Computed values

formula & symmetry & functional & remark & formation energy per atom [eV per atom] & measured \\
\hline
AgAuCuTaTe₄ & P222 & PET-MAD-S 1.6 (machine-learned potential) & - & -0.29 & - \\
ScTiO & P4/nmm & PBEsol & - & -2.05 & - \\
PdAu & R-3m & RPA@r²SCAN & - & -0.08 & - \\
Hf₂CuAl & Amm2 & HSE06 & - & -0.24 & - \\
La₂ZnGa & Pmm2 & SOGGA & - & -0.43 & - \\
Pt2AuCu3 & P4/mmm & SCAN & doubtful: it includes the strain energy of another functional's geometry & -0.13 & - \\
CoCu₂In₂ & P3m1 & r2SCAN & doubtful & 0.11 & - \\
La2AgCuSi2 & P-6m2 & r2SCAN & - & -0.63 & - \\
ordered Al₀.₅Ga₀.₅P₀.₂₅As₀.₅Sb₀.₂₅ & P1 & SevenNet-0+D3(BJ) (machine-learned potential) & - & -0.33 & - \\
BeHg₃Te₄ & P4̄3m & PBEsol & - & -0.17 & - \\
LiScBr₄ & P2/m & r²SCAN+D3(BJ) & - & -2.07 & - \\
AgNO3 & R3c & SevenNet-l3i5 (machine-learned potential) & - & -0.27 & AgNO3 (Pbca): formation enthalpy -124.4 kJ/mol (298 K) \\
TiTaPtAl5 & Pmm2 & r²SCAN+rVV10 & - & -0.51 & - \\
GeSi8C & R3m & r²SCAN+SOC & - & 0.20 & - \\
calcia (CaO) & Cmcm & LDA & - & -3.27 & CaO (Fm-3m): formation enthalpy -635.09 kJ/mol \\
ScAuSe2 & R-3m & PBEsol & - & -0.97 & - \\
As₃Se₂ & R3̄m & r2SCAN & doubtful: it relaxed to a cell whose proportions differ from the given one's by over 8% & -0.01 & - \\
Ga₆NPSb₄ & Pmm2 & PET-OMat-S (machine-learned potential) & - & -0.09 & - \\
HfAu₄Si & Cmmm & PBEsol & - & -0.25 & - \\
PtSn₃S₇Se & R3m & PET-OMat-S (machine-learned potential) & - & -0.39 & - \\
Cs₃Nb₂BiO₉ & P3̄m1 & MACE-MPA-0 (machine-learned potential) & - & -1.95 & - \\
HfPd₅ & Cmmm & HSE06 & - & -0.78 & - \\
Pt3S4Te2 & C2/m & rVV10 & - & -0.38 & - \\
Y2ScGa6 & P6/mmm & PET-OMAD-S (machine-learned potential) & - & -0.65 & - \\